DFT results

bixbyite In2O3 in Ia-3, No. 206, Ga–N complex (Ga_In–N_O), charge 0, C1 symmetry | PBEsol at r2SCAN's lattice | bond length N-Ga (at the defect): 2.004 Å